At the r²SCAN level, Al_Sn (9-fold site) in La₁₀Sn₄O₃ (lanthanum tin oxide) in I4/mmm (substituted fraction x = 1/8) shows an energy of substitution of 1.45 eV.